Computed values

HgCr2S4 [Fd-3m], -1% uniaxial strain along [110] / PBEsol / calculated VBM–CBM gap: 0.00 eV; vs experiment: unstrained HgCr2S4 (spinel, Fd-3m): optical gap = 1.4 eV (298 K)
ScGe2SbSe5 [P3m1] / HSE06 / calculated VBM–CBM gap: 0.95 eV
In2SeS [P3m1], at 3 GPa / PBE0@PBE / calculated VBM–CBM gap: 1.98 eV
HfZrN2O [Cm], +1.5% equibiaxial strain in (010) / r²SCAN / calculated VBM–CBM gap: 2.15 eV
Pb2SnTiO6 [P4/mmm] / PBE / calculated VBM–CBM gap: 1.77 eV
Sc6GaN7 [R-3m], on the lattice of Sc6InN7 / optB86b-vdW / calculated VBM–CBM gap: 0.30 eV
SnGe2SiO8 [Cmm2], -1% equibiaxial strain in (001) / vdW-DF-cx / calculated VBM–CBM gap: 1.27 eV
scandium nitride [Fm-3m], +2% strain along [111], no Poisson relaxation / LDA / calculated VBM–CBM gap: 0.00 eV; vs experiment: unstrained ScN (Fm-3m): band gap = 0.9 eV
WMoSe2Te2 [P-6m2], +1.2% equibiaxial strain in (0001) / HSE06@PBE (remark: doubtful: the step to a band edge, which was taken from another method's bands, may not hold here) / calculated VBM–CBM gap: 0.91 eV
ZrSnSe4, sheet, +2.4% equibiaxial in-plane strain / RPBE / calculated VBM–CBM gap: 0.00 eV
rutile tin dioxide / PBE / calculated VBM–CBM gap: 1.23 eV; vs experiment: band gap = 3.62 eV (300 K)
WMoS2Se2, sheet, uniaxially strained by +3.2% along a shortest lattice vector, transverse dimensions unchanged / HSE06 / calculated VBM–CBM gap: 1.84 eV
BiTaSe4 [P-6m2], -1.5% equibiaxial strain in (0001) / r²SCAN / calculated VBM–CBM gap: 0.00 eV
Ca3SnI8 [P3m1], +0.5% equibiaxial strain in (0001) / HSE06@PBE / calculated VBM–CBM gap: 2.72 eV
gallium arsenide, +1% strain applied along the [110] axis / PBE (remark: doubtful: the gap is so narrow that the bands may be crossed or inverted) / calculated VBM–CBM gap: 0.07 eV; vs experiment: unstrained GaAs (F-43m): band gap = 1.42 eV (298 K, direct)
NaTaSO2 [P4/mmm], +1% equibiaxial strain in (110) / HSE06@PBE / calculated VBM–CBM gap: 2.53 eV
Ru3Ir [Pmm2] / WC / calculated VBM–CBM gap: 0.00 eV
orthorhombic silicon diselenide, ε_biax = +1.5% in the (001) plane, all other strains zero / r2SCAN+D3(BJ) / calculated VBM–CBM gap: 2.14 eV; vs experiment: unstrained SiSe2 (phase not stated): band gap = 2.4 eV
Hf3TiS3Se5 [P3m1] / vdW-DF-C09 / calculated VBM–CBM gap: 0.00 eV
GeSiN2O [P21], +2.25% equibiaxial strain in (100) / mBJ / calculated VBM–CBM gap: 4.89 eV
CuPt-ordered In0.5Ga0.5As [R3m] / PBE+D3 / calculated VBM–CBM gap: 0.00 eV; vs experiment: In0.5Ga0.5As (alloy): band gap = 0.8 eV (polycrystal, 100 K, direct, n = 5e16 to 2.5e18 cm-3, photoconductivity)
ScVAs2Br2 [Pm], +1.5% strain applied along the [010] axis / PBE+D3(BJ) / calculated VBM–CBM gap: 0.60 eV
CoNi3Ge2Si2 [Pmm2], -2.4% strain applied along the [010] axis / PBEsol / calculated VBM–CBM gap: 0.00 eV
Nb5MoN6 [Amm2], +2% strain applied along the [010] axis / rev-vdW-DF2 / calculated VBM–CBM gap: 0.00 eV
RuPdNi2Ge4 [Pm] / SCAN / calculated VBM–CBM gap: 0.00 eV
zinc-blende AlP [F-43m] / HSE06@PBE / calculated VBM–CBM gap: 2.31 eV; vs experiment: band gap = 2.45 eV (zincblende, 298 K, indirect)
CaMgF4 [Cmmm] / GW (G0W0 from PBE) / calculated VBM–CBM gap: 10.53 eV
yttrium oxychloride, sheet / r²SCAN / calculated VBM–CBM gap: 5.69 eV
MgZnIn4O8 [F-43m], -3% equibiaxial strain in (001) / rSCAN / calculated VBM–CBM gap: 2.07 eV
AlB2N3 [Cmc21], under +3.6% shear between [010] and [001] / PBE+D3(BJ) / calculated VBM–CBM gap: 4.11 eV
SnHfSSe3 [P3m1] / r2SCAN+rVV10 / calculated VBM–CBM gap: 0.77 eV
ordered Sc0.75Ga0.25N [Pmmm], constrained to the Sc3InN4 lattice / r2SCAN0 / calculated VBM–CBM gap: 2.66 eV